Within r2SCAN on r2SCAN+rVV10 geometries, a surface Zn atom (bonded to H and 3 O; 0.9 Å below the adsorbate-free surface's top heavy atom) beside intact adsorbed SiHCl3 on bare amorphous InGaZnO4 (coverage 0.86 per nm²) (remark: one small patch, and a learned potential made the glass; partly dissociated, with a bond stretched by over 18%; at best metastable, as a reacted form is lower) is found to have a Bader charge of Zn (ground state) of 1.18 e and a Bader charge of Zn (with the core hole, counting its charge) of 1.74 e. A surface Zn atom (bonded to 3 O, and to Cl of the adsorbate; 0.1 Å below the adsorbate-free surface's top heavy atom) beside the adsorbed product of the step MoO2Cl2 → MoO2Cl* + Cl* on unfunctionalized (10-10) face of ZnO in the wurtzite structure (adsorbed at a surface density of 0.75 × 10¹⁴ per cm²) was studied in r2SCAN on r2SCAN+rVV10 geometries (remark: the product may have lower forms), where its Bader charge of Zn (ground state) equals 1.24 e and its Bader charge of Zn (with the core hole, counting its charge) equals 1.82 e.